Computed values

Crystal & Case & Method & Remark & Result \\
\hline
adsorbate-free Pt(111) surface & ordered monolayer of the alkyne C12H5F17 (R-C≡CH → RCC* + ½ H2, R = 1H,1H,2H,2H-perfluorodecyl), 1-molecule cell, 3.75 molecules/nm² & BEEF-vdW on rev-vdW-DF2 geometries & not checked against measurements & reaction energy per molecule (from the uncoated surface and the gas, negative if favourable) -1.49 eV; work function of the uncoated surface 5.91 eV \\
4H-SiC(0001), with one OH on each top Si atom & ordered monolayer of the aminosilane C10H12F5NSi (O-H* + R-SiMe2(NMe2) → O-SiMe2R* + HNMe2, R = pentafluorophenyl), 2.44 molecules per nm², 1 per cell & rev-vdW-DF2 & not checked against measurements; on the hexagonally stacked one of this polytype's two terraces & reaction energy per molecule (from the uncoated surface and the gas, negative if favourable) 0.27 eV; reaction energy per area (from the uncoated surface and the gas, negative if favourable) 0.7 eV/nm² \\